Simulation summary

crystal, symmetry, method, ε_d of occupied Mo states [eV]
MoNiP8, P-31c, r2SCAN meta-GGA, -2.84